Simulation summary

With HSE06-D3(BJ)//r²SCAN+rVV10, we obtain for the reaction CH3* + H* → CH4(g) (recombinative desorption) at two neighbouring rebonded atoms at a step's foot (Si-CH3 and Si-H) on Si(001)-(2×1):H surface with SB steps of the rebonded type, bare only at the reaction site (4.73 nm² simulation cell) (remark: r2SCAN+rVV10 missed its lab check on barriers; a state with two lone dangling bonds may have a lower, spin-polarized form) a forward reaction barrier, E_a,fwd of 3.07 eV and a reverse barrier height with respect to the products in their adsorbed state of 1.12 eV.